Computed values

Task: estimate the vdW-DF result for AlRhF6 (R-3).
Answer: bulk modulus B 57 GPa

Q: What does PBEsol give for Ba2Cu2Cd2S5 (C2/m)?
A: The bulk modulus B is 48 GPa.